Calculated properties

formula; space group; theory; states at the Fermi level [per eV per atom]
Ca2Cu3Ga4Al; #115; DFT (r2SCAN); 0.37
Fe2AuAl3; P4/mmm; DFT (r2SCAN); 0.47
Zr5Si2As; I4/mcm; DFT (r2SCAN); 0.80
Li3Pu3TaS8; #166; DFT (r2SCAN); 0.48
Ba2CaCu3O6; #123; r²SCAN+U; 0.39
indium monofluoride; #129; r²SCAN+rVV10; 0.076
MnPd15Au4; #123; DFT (r2SCAN); 0.93
La3Ni3Al; #63; DFT (r2SCAN); 0.80